DFT results

Q: What does r²SCAN give for interstitial C at the Frank partial of interstitial type in Si (Fd-3m) (Burgers vector 1/3⟨111⟩, line along ⟨110⟩, fault plane (111), core structure: 5/7 ring, with every atom fourfold, one defect per 15.4 Å of line) (remark: this method missed its lab check)?
A: The defect–dislocation binding energy at EF = EV + 0.16 eV, positive for attraction is 2.61 eV and the defect–dislocation binding energy at EF = EV + 0.42 eV, positive for attraction is 2.61 eV.